Simulation summary

monoclinic Al1 S4 W1 (C2/m, no. 12) by r2SCAN meta-GGA => mean separation ⟨d⟩ between aluminum and its 5 closest neighbors 2.343 Å
orthorhombic Al1 Ba2 In1 O5 (Fmm2, no. 42) by r2SCAN meta-GGA => mean separation ⟨d⟩ between aluminum and its 5 closest neighbors 1.938 Å